With r2SCAN+rVV10, we obtain for the etch step (*O)SiF3 + CF4(g) → *OCF3 + SiF4(g) (CF4 breaking the last Si-O back bond; once the site has reacted with 1 HF) on a-SiO2 with 4.1 F atoms/nm² (at the Si atom initially coordinated to three F at 1.56, 1.57 and 1.57 Å and one O at 1.61 Å, breaking the 1.61 Å bond, 1.45 nm² supercell) (remark: one patch of a glass that a learned potential made; one site of one small amorphous model; the surface is metastable, as it has a lower form) a zero-point correction to the activation barrier (from the adsorbed state) of -0.01 eV, a zero-point correction to the transition-state energy (relative to the separated reactants) of 0.01 eV, a zero-point correction to the adsorption energy before reaction of 0.02 eV and a zero-point correction to the reaction energy (from the separated reactants to the separated products) of -0.01 eV.
Calculations on the etch step (*Si)2(*SiH)GeF + HF(g) → (*Si)2GeF2 + *SiH2 (HF breaking the Ge-Si dimer bond; Ge in place of the reacting Si atom) on (2×1)-reconstructed Si(100) carrying one H on every dimer atom (periodic surface cell, 1.18 nm² in area) with r2SCAN+rVV10 yield a zero-point correction to the activation barrier (from the adsorbed state) of -0.11 eV, a zero-point correction to the transition-state energy (relative to the separated reactants) of -0.03 eV, a zero-point correction to the adsorption energy before reaction of 0.08 eV and a zero-point correction to the reaction energy (from the separated reactants to the product) of 0.02 eV.
With r2SCAN+rVV10, we obtain for the etch step (*Ge)2(*SiH)GeF + HF(g) → (*Ge)(*SiH)GeF2 + *GeH (HF breaking the Ge-Ge back bond) on (100)-(2×1) Si0.5Ge0.5 with one H on each dimer atom (periodic surface cell, 1.22 nm² in area) (remark: one random arrangement of the alloy) a zero-point correction to the activation barrier (from the adsorbed state) of -0.14 eV, a zero-point correction to the transition-state energy (relative to the separated reactants) of -0.06 eV, a zero-point correction to the adsorption energy before reaction of 0.08 eV and a zero-point correction to the reaction energy (from the separated reactants to the product) of 0.00 eV.
Calculations on the reaction SiCl4(g) → SiCl3* + Cl* (dissociative adsorption; SiCl3 goes to the C atom and Cl to the Si atom) at an atom of a step's edge and the lower terrace's nearest (bare C and bare Si) on stepped (0001) surface of 4H-SiC (bilayer step height), all other surface sites capped by H (slab model with a 2.62 nm² lateral cell) with r2SCAN+rVV10 yield a zero-point correction to the activation barrier (from the adsorbed state) of 0.02 eV, a zero-point correction to the transition-state energy (relative to the separated reactants) of 0.03 eV, a zero-point correction to the adsorption energy before reaction of 0.01 eV and a zero-point correction to the reaction energy (from the separated reactants to the product) of 0.06 eV.
Calculations on the etch step (*Ge)(*GeH)2GeH + MeOH(g) → (*Ge)(*GeH)2Ge(OCH3) + H2(g) (MeOH replacing H) on H-terminated Ge(110) (one H per surface Ge atom) (simulation box with 1.36 nm² in-plane area) with r2SCAN+rVV10 yield a zero-point correction to the activation barrier (from the adsorbed state) of -0.14 eV, a zero-point correction to the transition-state energy (relative to the separated reactants) of -0.12 eV, a zero-point correction to the adsorption energy before reaction of 0.02 eV and a zero-point correction to the reaction energy (from the separated reactants to the separated products) of -0.19 eV.